Simulation summary

Q: What does LDA give for Ge2 Si4 W3 (010) (space group Fmm2) (20.6 Å thick)?
A: The DOS near EF (about ±0.2 eV) is 0.411 states/eV per atom.

Task: estimate the revPBE result for a (111) slab of tungsten (W) (5.5 Å thick).
Answer: DOS near EF (about ±0.2 eV) 0.795 states/eV per atom

Task: estimate the PBEsol result for the (111) surface of Cu (space group Fm-3m) (16.8 Å film).
Answer: DOS near EF (about ±0.2 eV) 0.296 states/eV per atom

Task: estimate the PBEsol result for C1 N1 Nb2 (001) (space group Pmmn) (18.8 Å thick).
Answer: DOS near EF (about ±0.2 eV) 0.418 states/eV per atom

Task: estimate the PBE result for the (11-20) surface of MoP (space group P-6m2) (6.4 Å film).
Answer: DOS near EF (about ±0.2 eV) 0.746 states/eV per atom

Q: What does revPBE give for the (0001) surface of Ge (space group P63/mmc) (12.4 Å film)?
A: The DOS near EF (about ±0.2 eV) is 0.461 states/eV per atom.

Task: estimate the PBEsol result for C1 Ge1 Si2 (11-20) (space group R3m) (8.4 Å thick).
Answer: DOS near EF (about ±0.2 eV) 0.285 states/eV per atom

Task: estimate the r²SCAN+D3(BJ) result for a sheet of 1T-TaS2 (space group P-3m1) (3 layers).
Answer: DOS near EF (about ±0.2 eV) 0.517 states/eV per atom

Q: What does r2SCAN give for the (11-20) surface of NbSi2C3 (space group P3m1) (7.9 Å film)?
A: The DOS near EF (about ±0.2 eV) is 0.199 states/eV per atom.

Task: estimate the PBE result for a (11-20) slab of MnCoPb intermetallic (space group P63/mmc) (9.0 Å thick).
Answer: DOS near EF (about ±0.2 eV) 1.034 states/eV per atom, spin polarisation near the Fermi level -28.66 % and largest atomic spin magnetic moment 3.498 μB

Q: What does optB86b-vdW give for the tantalum tungsten silicide TaW2Si6 (space group Fmmm)?
A: The DOS near EF (about ±0.2 eV) is 0.265 states/eV per atom.

Task: estimate the PBEsol result for MnFe intermetallic (space group Pm-3m).
Answer: DOS near EF (about ±0.2 eV) 1.137 states/eV per atom, ⟨vF⟩ 3.124 10⁵ m/s, spin polarisation near the Fermi level 50.54 % and largest atomic spin magnetic moment 1.622 μB

Q: What does LDA give for B11 TiCu (001) (5.8 Å thick)?
A: The DOS near EF (about ±0.2 eV) is 2.261 states/eV per atom.

Task: estimate the PBEsol result for a (11-20) slab of indium gallium telluride InGaTe2 (space group R-3m) (8.5 Å thick).
Answer: DOS near EF (about ±0.2 eV) 0.373 states/eV per atom

Q: What does LDA (VWN) give for titanium mononitride (TiN)?
A: The DOS near EF (about ±0.2 eV) is 0.424 states/eV per atom and the ⟨vF⟩ is 7.033 10⁵ m/s.

Q: What does LDA give for a (010) slab of titanium monosilicide (TiSi) (space group Cmmm) (10.2 Å thick)?
A: The DOS near EF (about ±0.2 eV) is 0.725 states/eV per atom.

Task: estimate the PBE result for a (11-20) slab of tungsten molybdenum nitride WMoN2 (space group P3m1) (4.4 Å thick).
Answer: DOS near EF (about ±0.2 eV) 0.415 states/eV per atom

Task: estimate the LDA result for a (111) slab of strontium cobalt hydride Sr2CoH6 (space group Fm-3m) (8.6 Å thick).
Answer: DOS near EF (about ±0.2 eV) 0.247 states/eV per atom

Task: estimate the PBE result for PdAuSn8 intermetallic (space group C222).
Answer: DOS near EF (about ±0.2 eV) 0.422 states/eV per atom

Task: estimate the LDA result for a (111) slab of iron (Fe) (space group Fm-3m) (3.9 Å thick) (remark: doubtful).
Answer: DOS near EF (about ±0.2 eV) 1.863 states/eV per atom

Task: estimate the r2SCAN result for NiCu2 (space group Immm).
Answer: DOS near EF (about ±0.2 eV) 0.545 states/eV per atom and ⟨vF⟩ 4.870 10⁵ m/s

Task: estimate the PBEsol result for the tantalum niobium carbide Ta2NbC3 (space group P-3m1).
Answer: DOS near EF (about ±0.2 eV) 0.312 states/eV per atom

Q: What does LDA give for a (110)-oriented film of nickel monoaluminide (NiAl) (~8 Å thick, outermost Al replaced by Ge)?
A: The DOS near EF (about ±0.2 eV) is 0.555 states/eV per atom.

Q: What does r2SCAN give for a (11-20) slab of AgCu intermetallic (space group R-3m) (5.5 Å thick)?
A: The DOS near EF (about ±0.2 eV) is 0.386 states/eV per atom.

Task: estimate the MS2 result for the (111) surface of Al (space group Fm-3m) (16.2 Å film).
Answer: DOS near EF (about ±0.2 eV) 0.398 states/eV per atom

Task: estimate the PBE result for a (110) slab of nickel zinc antimonide NiZnSb (space group F-43m) (8.3 Å thick) (remark: doubtful).
Answer: DOS near EF (about ±0.2 eV) 0.523 states/eV per atom

Task: estimate the PBE result for C1 Ge6 Si1 (space group P3m1) (remark: doubtful).
Answer: DOS near EF (about ±0.2 eV) 0.066 states/eV per atom

Task: estimate the r2SCAN result for a (110) slab of manganese platinum antimonide MnPtSb (space group F-43m) (4.4 Å thick).
Answer: DOS near EF (about ±0.2 eV) 0.696 states/eV per atom, spin polarisation near the Fermi level 33.91 % and largest atomic spin magnetic moment 4.231 μB

Task: estimate the PBE result for C2 Si5 Sn1 (space group Cm).
Answer: DOS near EF (about ±0.2 eV) 0.088 states/eV per atom

Task: estimate the PBE result for a (001)-oriented film of metallic rhodium (Rh) (~12 Å thick, outermost Rh replaced by Pd).
Answer: DOS near EF (about ±0.2 eV) 1.735 states/eV per atom

Q: What does PBEsol give for a (110) slab of AuIn4 intermetallic (space group Ccce) (5.6 Å thick) (remark: doubtful)?
A: The DOS near EF (about ±0.2 eV) is 0.564 states/eV per atom.

Q: What does PBEsol give for a (110) slab of zirconium titanium nitride ZrTiN2 (space group P4/mmm) (8.8 Å thick)?
A: The DOS near EF (about ±0.2 eV) is 0.461 states/eV per atom.